Simulation summary

r2SCAN on HSE06 geometries gives Al-site Co in wurtzite AlN (charge +1, spin 5/2, about C3v symmetry, nucleus: N with 4 Al at 1.88 to 1.91 Å, 3.08 Å from the atom with the most spin) a quadrupole coupling eQVzz/h of ¹⁴N of -0.02 MHz and a net spin on the atom (in its Voronoi cell) of 0.005 electrons. r2SCAN on HSE06 geometries predicts that a B-on-N antisite defect in c-BN (charge -1, spin 1/2, about C3v symmetry, nucleus: N with 4 B at 1.56 Å, 5.18 Å from the atom with the most spin, mean of 3 alike) has a quadrupole coupling eQVzz/h of ¹⁴N of -0.03 MHz and a net spin on the atom (in its Voronoi cell) of 0.004 electrons.